DFT results

- Zr4Co7Ge6 [Im-3m]: LAK (remark: doubtful: it includes the strain energy of another functional's geometry) energy of formation -0.3 eV per atom
- GdCrGe3 [P63/mmc]: PET-OMat-S (machine-learned potential) energy of formation -0.4 eV per atom
- ordered Sn0.25Ge0.75 [P-6m2, #187]: PBEsol energy of formation 0.0 eV per atom
- Ge2BiGaTe5 [R3m, #160]: rev-vdW-DF2 energy of formation -0.1 eV per atom
- Co3Fe [Pm-3m]: revPBE (remark: doubtful: it includes the strain energy of another functional's geometry) energy of formation 0.0 eV per atom
- Na2TaNbO6 [R3]: PBE energy of formation -2.6 eV per atom
- Al4HfZrC5 [R3m, #160]: PET-OMat-S (machine-learned potential) energy of formation -0.4 eV per atom
- Co3NiTi4 [Im-3m, #229]: PET-OMat-S (machine-learned potential) energy of formation -0.4 eV per atom
- In2GeSiO7 [Cm, #8]: revPBE (remark: doubtful: it includes the strain energy of another functional's geometry) energy of formation -1.7 eV per atom
- SnSi2Ge3 [Cm, #8]: PBEsol (remark: doubtful: it includes the strain energy of another functional's geometry) energy of formation 0.1 eV per atom
- Hg5S3SeTe [Imm2]: PBEsol energy of formation -0.2 eV per atom
- AgSbSSe [P2_1/m, #11]: PBEsol energy of formation -0.2 eV per atom
- TiWN2 [P3m1, #156]: PET-OMat-S (machine-learned potential) energy of formation -0.8 eV per atom
- ordered Ba0.5Ca0.5TiO3 [P4/mmm, #123]: SCAN (remark: doubtful: it includes the strain energy of another functional's geometry) energy of formation -3.4 eV per atom
- TiWAgCu [P4mm]: LAK (remark: doubtful: it includes the strain energy of another functional's geometry) energy of formation 0.4 eV per atom
- NbTiSe4 [Pmn2_1, #31]: r2SCAN energy of formation -1.0 eV per atom
- Ca2InTaO6 [I4/m]: r2SCAN energy of formation -2.9 eV per atom
- TiSn3S4Se4 [C2/m, #12]: WC (remark: doubtful: it includes the strain energy of another functional's geometry) energy of formation -0.5 eV per atom
- ZnIn6SiN8 [P3m1]: SevenNet-0 (machine-learned potential) energy of formation -0.1 eV per atom
- V4Fe3AgO12 [R-3, #148]: PBE+U energy of formation -2.0 eV per atom
- ordered Hf0.5Zr0.5N [P-6m2, #187]: PBE energy of formation -1.4 eV per atom
- ordered ZnGe0.5Si0.5N2 [Pc, #7]: vdW-DF (remark: doubtful: it includes the strain energy of another functional's geometry) energy of formation -0.6 eV per atom
- ZrSSe [C2/m]: r2SCAN+rVV10 (remark: doubtful: it includes the strain energy of another functional's geometry) energy of formation -1.7 eV per atom
- Hf2ZrO6 [P-3m1, #164]: r2SCAN energy of formation -3.8 eV per atom
- Al5Co2MnPtAu [Pm, #6]: LDA (remark: doubtful: it includes the strain energy of another functional's geometry) energy of formation -0.6 eV per atom
- ordered SrHf0.5Ti0.5O3 [Amm2, #38]: PBEsol energy of formation -3.4 eV per atom
- In2Ga2P3As [Pmm2]: PBEsol energy of formation -0.3 eV per atom
- HfSnSi2O8 [I-4m2]: LDA (remark: doubtful: it includes the strain energy of another functional's geometry) energy of formation -3.1 eV per atom
- ordered Sn1.5Ge0.5C [P6_3mc, #186]: PBEsol energy of formation 0.7 eV per atom
- cubic Cs3Sb: PBE energy of formation -0.3 eV per atom
- CaLi9Co2 [P6/mmm]: PET-OMat-S (machine-learned potential) energy of formation 0.2 eV per atom
- Cu2NBr [P-4m2, #115]: PBE energy of formation 0.4 eV per atom